DFT results

wurtzite gallium nitride, Mo(Ga) defect, charge +1, spin 1, about C3v symmetry, nucleus: Ga with 4 N at 1.93 to 1.98 Å, 3.24 Å from the atom with the most spin, mean of 6 alike; DD-PBE0 on HSE06 geometries; e²qQ/h for ⁶⁹Ga 13.5 MHz; integrated spin magnetization in the atom's Voronoi volume 0.012 electrons
beta-Ga2O3 (C2/m), Al on Ga's site next to Li on Ga's site, charge -1, spin 1/2, on the Ga site with 4 O at a mean 1.84 Å and the Ga site with 6 O at a mean 2.00 Å, about C1 symmetry, nucleus: Ga with 6 O at 1.92 to 2.09 Å, 2.01 Å from the atom with the most spin; HSE06; e²qQ/h for ⁶⁹Ga 12.7 MHz; EFG asymmetry parameter η 0.31; integrated spin magnetization in the atom's Voronoi volume -0.007 electrons; spin-up minus spin-down s occupation in the atom's PAW sphere -0.004 electrons; site-projected net spin of p character (PAW sphere) -0.007 electrons